Calculations on C<sub>20</sub>H<sub>14</sub>F<sub>4</sub>O<sub>4</sub> in P-1, No. 2 with r2SCAN+D3(BJ) (remark: doubtful: two programs disagree under rVV10) yield a lattice constant a of 3.989 Å and a lattice constant b of 10.15 Å.
Measurements on SiO2 (hexagonal) find a density of 2650 kg/m³, or 2.65 g/cm³ (298 K). Calculations on SiO<sub>2</sub> (silica) in C2/m, No. 12 with r²SCAN yield a density of 4.074 g/cm³, a mean distance to the nearest neighbour of 1.769 Å, a lattice constant a of 12.87 Å, a lattice constant b of 2.674 Å, a lattice constant c of 4.272 Å and a β of the conventional cell of 92.50 °.